Simulation summary

HSE run on orthorhombic BiY2La2Sb (Imma, #74) finished: heat of formation = -0.98 eV per atom
DFT-LDA run on orthorhombic CaBa5 (Amm2, #38) (remark: doubtful: it relaxed to a cell whose proportions differ from the given one's by over 8%) finished: average volume per atom = 45.7 Å³/atom
r2SCAN+SOC run on monoclinic CuPtLa2Ge4 (C2, #5), Zr-for-La substitution (ZrLa) (next to 4 Cu, 10 Ge and 1 Pt), 1 out of 8 (remark: doubtful: it includes the strain energy of another functional's geometry) finished: energy of substitution = 2.38 eV
PBEsol+DMFT run on gupeiite (Fe3Si), Cr-for-Si substitution (CrSi), 1 out of 8 finished: maximum dynamically screened moment of a d shell in the paramagnetic state = 2.341 μB, maximum equal-time d-shell moment = 2.601 μB
rVV10 run on orthorhombic AtBr3 (Cmc2_1, #36) finished: mass per unit volume = 5.270 g cm⁻³, mean NN distance = 2.776 Å, a = 7.048 Å, cell length b = 9.383 Å, c lattice constant = 8.571 Å, mean nearest-neighbor distance d_NN(Br) = 2.798 Å
r²SCAN run on orthorhombic Mo5VTi2N4 (Pmm2, #25) finished: a = 4.192 Å, cell length b = 4.236 Å, c lattice constant = 7.955 Å
r²SCAN run on CaTe3O8 (C2/c), P substituting for O (site 2 of 4), 1 in 16 finished: M_tot per cell = 1 μB, max. atomic spin moment m_s = 0.171 μB
GGA-PBEsol run on tetragonal Y2CaAs2(100) surface (P4/mbm, #127), 11.6 Å thick layer finished: near-Fermi-level density of states (DOS, window half-width ≈ 0.2 eV) = 0.554 states/eV per atom
SCAN+rVV10 run on triclinic Zr3Hf2YN6 (P-1, #2), neutral N self-interstitial (N_i), periodic cell with 36 atoms finished: near-Fermi-level density of states (DOS, window half-width ≈ 0.4 eV) = 0.253 states/eV per atom
HSE run on monoclinic ZnCd4MgS6 (Pm, #6) finished: calculated largest energy gap near the Fermi level = 2.492 eV, calculated E_LUMO − E_HOMO = 2.492 eV
r²SCAN run on rhombohedral CsClF6 (R-3m, #166), Se-for-Cl substitution (SeCl), 1 out of 4 finished: a = 5.685 Å, c lattice constant = 15.15 Å, average distance from the impurity site to the 6 nearest atoms = 1.832 Å, relative change in volume per atom = 0.684 %
optB88-vdW run on NiNb5, (010)-cut slab, ~13 Å thick ({110} of the parent cubic lattice), outermost Nb replaced by Ta finished: near-Fermi-level density of states (DOS, window half-width ≈ 0.2 eV) = 1.168 states/eV per atom
r²SCAN run on monoclinic H2MnAsO5 (C2/c, #15), neutral vacant H site (VH), 36-atom cell, μ_i = μ_i(pure element) (remark: not the ground state; doubtful: it includes the strain energy of another functional's geometry) finished: defect formation enthalpy ΔH_f = 1.71 eV
r²SCAN run on RbTlZn2Sb2 (P-3m1) finished: a = 4.529 Å, c lattice constant = 10.67 Å, mass per unit volume = 5.818 g cm⁻³, mean NN distance = 2.979 Å, minimum distance between any two atoms = 2.616 Å
OFR2 run on tetragonal YLa2Mg (I-4m2, #119) finished: near-Fermi-level density of states (DOS, window half-width ≈ 0.2 eV) = 1.465 states/eV per atom, average v_F = 2.507 10⁵ m/s
r²SCAN run on tetragonal Mg2BaSi2 (I4/mmm, #139), Li-for-Mg substitution (LiMg), 1 out of 10 finished: a = 4.646 Å, c lattice constant = 11.01 Å, average distance from the impurity site to the 4 nearest atoms = 2.802 Å, relative change in volume per atom = -0.324 %